Simulation summary

DFT-r2SCAN predicts that B19 MoRh (space group Pmma) (at 300 K) has a median speed of heat-carrying phonons along the lowest-κ direction of 1.6 km s⁻¹ and a median lifetime of heat-carrying phonons along the direction of lowest thermal conductivity of 13 ps.

DFT-r2SCAN predicts that Fe8N (space group I4/mmm) has a maximum phonon wavenumber of 743 cm⁻¹, an arithmetic mean of the phonon frequencies of 260 cm⁻¹, a first-moment Debye temperature of 498 K, a width of the largest phonon bandgap of 170 cm⁻¹, a zero-point energy (ZPE) of 48.3 meV atom⁻¹ and a heat capacity per unit mass at constant volume and 298 K of 0.422 J/(g K).